Calculated properties

aqueous [SiO2(OH)2]²⁻, tetrahedral, singlet by B3LYP-D4/C-PCM with no outer waters -> shortest bond length from Si to oxo 1.593 Å, longest bond length from Si to oxo 1.598 Å, bond length from Si to hydroxide 1.719 Å